Q: What does DFT-r2SCAN give for an intermetallic RhCu5(110) slab (space group P4/mmm, No. 123) (5.5 Å slab)?
A: The work function Φ is 4.7 eV.

Task: estimate the DFT-r2SCAN result for a neutral C interstitial in Ca3PdGe3 (space group Cmcm) (28-atom cell, from the pure elements).
Answer: energy of formation 2.1 eV